Computed values

| Crystal | Symmetry | System | Theory | Result |
|---|---|---|---|---|
| normal spinel Mg2SnO4 | Fd-3m | - | GGA-PBEsol | bulk modulus 152 GPa |
| ordered Ni2Ge0.5Si0.5 | P4mm | - | GGA-PBEsol | density of states within about 0.4 eV of the Fermi level 0.309 states/eV per atom |
| ordered LaP0.2Sb0.8 | I4/mmm | (110) slab, 12.7 Å thick layer | GGA-PBEsol | density of states within about 0.2 eV of the Fermi level 0.126 states/eV per atom |
| Ba2In3Bi2 | - | film, in (100) orientation,, around 12 Å in thickness, indices relative to the ordered structure's axes | WC | density of states within about 0.2 eV of the Fermi level 0.569 states/eV per atom |